amorphous Si3N4 with 4.3×10¹⁴ cm⁻² NH2 and 4.3×10¹⁴ cm⁻² NH, reaction [C4H11O3Si]* + Mo(CO)6 → [C4H11O3Si]Mo(CO)5* + CO at a full inhibitor layer of butyltrihydroxysilane (bound by Si(nBu)(OH)3 + NH2* → SiC4H11O3* + NH3; 3.4 per nm²), less one molecule per cell,, A = 1.16 nm² per cell by r2SCAN+rVV10 (remark: an unconfirmed saddle; one patch of a glass that a learned potential made; the reference layer relaxed to a lower form; the slab has a lower form) → TS bond length of the reacting Mo–O pair 2.73 Å, TS bond length of the reacting Mo–C pair 2.71 Å
amorphous SiO2 surface with an OH density of 4.1 nm⁻², reaction Mo(CO)6 → Mo(CO)5* + CO at a full inhibitor layer of butyl(dimethylamino)dimethylsilane (bound by SiMe2(nBu)(NMe2) + H* → SiC6H15* + C2H7N; 2.1 per nm²), A = 1.45 nm² per cell by r2SCAN+rVV10 (remark: one patch of a glass that a learned potential made; the slab has a lower form) → TS bond length of the reacting Mo–O pair 3.47 Å, TS bond length of the reacting Mo–C pair 3.40 Å
amorphous Al2O3 with 7.2 OH per nm², reaction Mo(CO)6 → Mo(CO)5* + CO at a full inhibitor layer of pivalic acid (bound by tBuCOOH + OH* → C5H9O2* + H2O; 3.6 per nm²), less one molecule per cell,, 1.11 nm² cell by r2SCAN+rVV10 (remark: one patch of a glass that a learned potential made; the slab has a lower form) → TS bond length of the reacting Mo–O pair 2.89 Å, TS bond length of the reacting Mo–C pair 3.24 Å
amorphous InGaZnO4 surface with an OH density of 6.9 nm⁻², reaction MoO2Cl2 → MoO2Cl* + Cl* at a full inhibitor layer of aniline (bound by aniline + OH* → C6H6N* + H2O; 4.3 per nm²), less one molecule per cell,, A = 1.16 nm² per cell by r2SCAN+rVV10 (remark: one patch of a glass that a learned potential made; the slab has a lower form) → TS bond length of the reacting Mo–O pair 2.82 Å, TS bond length of the reacting Cl–Zn pair 3.07 Å, TS bond length of the reacting Mo–Cl pair 2.42 Å
pristine W(110), reaction [C2H3O2]* + Mo(CO)6 → [C2H3O2]Mo(CO)5* + CO at a full inhibitor layer of acetic acid (bound by AcOH → C2H3O2* + ½ H2; 7.4 per nm²), less one molecule per cell,, A = 1.48 nm² per cell by r2SCAN+rVV10 → TS bond length of the reacting Mo–O pair 2.71 Å, TS bond length of the reacting Mo–C pair 2.80 Å
amorphous Si2N2O with surface coverages of 1.7 nm⁻² for NH2, 3.4 nm⁻² for OH and 3.4 nm⁻² for NH, reaction O-H* + MoO2Cl2 → O-MoO2Cl* + HCl at a full inhibitor layer of (dimethylamino)trimethylsilane (bound by SiMe3(NMe2) + H* → SiC3H9* + C2H7N; 2.5 per nm²), A = 1.18 nm² per cell by r2SCAN+rVV10 (remark: one patch of a glass that a learned potential made; the slab has a lower form) → TS bond length of the reacting Mo–O pair 2.04 Å, TS bond length of the reacting O–H pair 1.35 Å, TS bond length of the reacting Mo–Cl pair 2.89 Å, TS bond length of the reacting H–Cl pair 1.43 Å